Calculated properties

With PBEsol on rescaled r2SCAN geometries, we obtain for cleavage along a (111) plane doped with Ru at Cu sites in Cu (Fm-3m) (6.03 Ru per nm² or 1 per 3 primitive cells of the plane, neutral cell, cut between atomic planes 2.06 Å apart) (remark: not checked against measurements; may be of another magnetic state) a W_sep(with Ru) − W_sep(pure) per Ru atom for rigid cleavage of 0.26 eV, an ideal cleavage strength (rigid separation, estimated at the opening where the r2SCAN stress peaks) of 26.5 GPa and a relative shift of the maximum traction from the pure-crystal value, estimated at the opening of maximum traction in r2SCAN of 11.9 %.